DFT results

According to r²SCAN, a (100)-oriented tetragonal GaNiRuV surface [I-4m2] (5.7 Å thin film) has an average nearest-neighbor distance of 2.425 Å, a geometric slab thickness excluding atomic radii of 4.253 Å and a shortest interatomic distance d_min of 2.343 Å. According to r²SCAN, a (10-11)-oriented rhombohedral Cu₇In₆ surface [R-3m] (13.3 Å thin film) has an average nearest-neighbor distance of 2.616 Å, a geometric slab thickness excluding atomic radii of 13.02 Å and a shortest interatomic distance d_min of 2.443 Å. At the r²SCAN level, the (11-20) surface of HfZr2N [R-3m] (6.4 Å film) shows an average nearest-neighbor distance of 2.362 Å, a geometric slab thickness excluding atomic radii of 4.834 Å and a shortest interatomic distance d_min of 2.069 Å. At the r²SCAN level, a (110)-oriented tetragonal Au₃Y₄Zn surface [P4/mmm] (12.6 Å thin film) shows an average nearest-neighbor distance of 3.004 Å, a geometric slab thickness excluding atomic radii of 10.19 Å and a shortest interatomic distance d_min of 2.933 Å. At the r²SCAN level, a (110)-oriented orthorhombic NZnZr₃ surface [Cmcm] (6.4 Å thin film) shows an average nearest-neighbor distance of 2.274 Å, a geometric slab thickness excluding atomic radii of 5.221 Å and a shortest interatomic distance d_min of 2.045 Å. At the r²SCAN level, a (010)-oriented orthorhombic Al₅SrZn₂ surface [Immm] (7.3 Å thin film) shows an average nearest-neighbor distance of 2.640 Å, a geometric slab thickness excluding atomic radii of 6.042 Å and a shortest interatomic distance d_min of 2.530 Å. At the r²SCAN level, a (10-10)-oriented hexagonal Ru₅W surface [P-62m] (12.2 Å thin film) shows an average nearest-neighbor distance of 2.625 Å, a geometric slab thickness excluding atomic radii of 10.79 Å and a shortest interatomic distance d_min of 2.559 Å. At the GGA-PBEsol level, a (10-10)-oriented hexagonal AlNi₃U₂ surface [P6₃/mmc] (13.4 Å thin film) shows an average nearest-neighbor distance of 2.478 Å, a geometric slab thickness excluding atomic radii of 11.92 Å and a shortest interatomic distance d_min of 2.362 Å. According to GGA-PBEsol, a (11-20) film of Sc4InAl (about 7 Å thick, with Ge for the outermost Al) has an average nearest-neighbor distance of 2.877 Å, a thickness excluding van der Waals radii of 5.141 Å and a distance from a substituent to the closest unsubstituted atom of the slab of 2.697 Å. At the GGA-PBEsol level, a (101)-oriented tetragonal B₂Co₂Pr surface [I4/mmm] (9.9 Å thin film) shows an average nearest-neighbor distance of 2.119 Å, a geometric slab thickness excluding atomic radii of 8.692 Å and a shortest interatomic distance d_min of 1.883 Å. According to HSE, a (11-20)-oriented trigonal Li₂Se₂Sr surface [P-3m1] (10.7 Å thin film) has an average nearest-neighbor distance of 2.635 Å, a geometric slab thickness excluding atomic radii of 8.556 Å and a shortest interatomic distance d_min of 2.492 Å. At the HSE level, a (11-20)-oriented trigonal Cl₆LiRbSn surface [P312] (9.7 Å thin film) shows an average nearest-neighbor distance of 2.451 Å, a geometric slab thickness excluding atomic radii of 9.918 Å and a shortest interatomic distance d_min of 2.163 Å. At the r²SCAN level, a (111)-oriented cubic In₂NY₆ surface [Fm-3m] (11.1 Å thin film) shows an average nearest-neighbor distance of 2.602 Å, a geometric slab thickness excluding atomic radii of 8.553 Å and a shortest interatomic distance d_min of 2.343 Å. According to HSE, a (10-10)-oriented trigonal K₂Mg₂O₇Si₂ surface [P-31m] (8.8 Å thin film) has an average nearest-neighbor distance of 1.842 Å, a geometric slab thickness excluding atomic radii of 8.232 Å and a shortest interatomic distance d_min of 1.620 Å. At the HSE level, a (010)-oriented orthorhombic ordered Cd₀.₇₅Hg₀.₂₅Se surface [Pmn2₁] (14.9 Å thin film) shows an average nearest-neighbor distance of 2.617 Å, a geometric slab thickness excluding atomic radii of 13.01 Å and a shortest interatomic distance d_min of 2.519 Å. At the GGA-PBEsol level, a (100) film of La3B2N4 (about 7 Å thick, with Y for the outermost La) shows an average nearest-neighbor distance of 1.762 Å, a thickness excluding van der Waals radii of 5.207 Å and a distance from a substituent to the closest unsubstituted atom of the slab of 2.230 Å. According to r²SCAN, a (010)-oriented monoclinic Au₂Pd₅Zn₂ surface [C2/m] (6.0 Å thin film) has an average nearest-neighbor distance of 2.620 Å, a geometric slab thickness excluding atomic radii of 4.026 Å and a shortest interatomic distance d_min of 2.569 Å. According to r²SCAN, a (10-10)-oriented hexagonal Ca₃Ge₂In₃Ir surface [P-62m] (19.0 Å thin film) has an average nearest-neighbor distance of 2.877 Å, a geometric slab thickness excluding atomic radii of 17.84 Å and a shortest interatomic distance d_min of 2.774 Å. According to r²SCAN, a (110)-oriented tetragonal CrV₃ surface [P4/mmm] (4.1 Å thin film) has an average nearest-neighbor distance of 2.336 Å, a geometric slab thickness excluding atomic radii of 1.919 Å and a shortest interatomic distance d_min of 2.301 Å. At the r²SCAN level, the (100) surface of Cs3PtO4 [I4/mmm] (6.7 Å film) shows an average nearest-neighbor distance of 2.251 Å, a geometric slab thickness excluding atomic radii of 5.197 Å and a shortest interatomic distance d_min of 1.847 Å. According to r²SCAN, a (010)-oriented orthorhombic Al₂Ca₃Si₂ surface [Immm] (11.1 Å thin film) has an average nearest-neighbor distance of 2.736 Å, a geometric slab thickness excluding atomic radii of 9.569 Å and a shortest interatomic distance d_min of 2.439 Å. At the r²SCAN level, the (11-20) surface of CaLa2P [R-3m] (8.0 Å film) shows an average nearest-neighbor distance of 3.058 Å, a geometric slab thickness excluding atomic radii of 6.182 Å and a shortest interatomic distance d_min of 2.741 Å. At the r²SCAN level, a (110)-oriented tetragonal CoCrV₄ surface [P4/mmm] (8.2 Å thin film) shows an average nearest-neighbor distance of 2.412 Å, a geometric slab thickness excluding atomic radii of 6.090 Å and a shortest interatomic distance d_min of 2.294 Å. According to GGA-PBEsol, the (110) surface of Ti2FeIr [Fm-3m] (8.5 Å film) has an average nearest-neighbor distance of 2.509 Å, a geometric slab thickness excluding atomic radii of 6.520 Å and a shortest interatomic distance d_min of 2.373 Å. According to HSE, the (110) surface of NiMoO4 [Cmcm] (4.7 Å film) has an average nearest-neighbor distance of 1.809 Å, a geometric slab thickness excluding atomic radii of 2.319 Å and a shortest interatomic distance d_min of 1.752 Å. According to r²SCAN, a (0001)-oriented hexagonal AgPd₃ surface [P6₃/mmc] (9.1 Å thin film) has an average nearest-neighbor distance of 2.775 Å, a geometric slab thickness excluding atomic radii of 7.069 Å and a shortest interatomic distance d_min of 2.764 Å. At the GGA-PBEsol level, a (100) film of CaFeC (about 12 Å thick (on the ordered crystal's own axes), with Y for the outermost Ca) shows an average nearest-neighbor distance of 2.162 Å, a thickness excluding van der Waals radii of 10.17 Å and a distance from a substituent to the closest unsubstituted atom of the slab of 2.610 Å. At the r²SCAN level, the (10-10) surface of Sr6RhGa2 [P-62m] (7.6 Å film) shows an average nearest-neighbor distance of 3.164 Å, a geometric slab thickness excluding atomic radii of 6.677 Å and a shortest interatomic distance d_min of 3.109 Å. At the r²SCAN level, the (100) surface of VNiGe [P21/m] (10.9 Å film) shows an average nearest-neighbor distance of 2.394 Å, a geometric slab thickness excluding atomic radii of 10.11 Å and a shortest interatomic distance d_min of 2.312 Å. At the r²SCAN level, a (11-20)-oriented rhombohedral BaInPtZn surface [R3m] (4.5 Å thin film) shows an average nearest-neighbor distance of 2.739 Å, a geometric slab thickness excluding atomic radii of 3.335 Å and a shortest interatomic distance d_min of 2.477 Å. According to HSE, a (010)-oriented monoclinic AgCl₇Rb₂ surface [C2/m] (10.3 Å thin film) has an average nearest-neighbor distance of 2.501 Å, a geometric slab thickness excluding atomic radii of 10.30 Å and a shortest interatomic distance d_min of 2.276 Å. At the r²SCAN level, a (001)-oriented tetragonal Au₂Nb₂V surface [I4/mmm] (22.8 Å thin film) shows an average nearest-neighbor distance of 2.778 Å, a geometric slab thickness excluding atomic radii of 21.44 Å and a shortest interatomic distance d_min of 2.740 Å.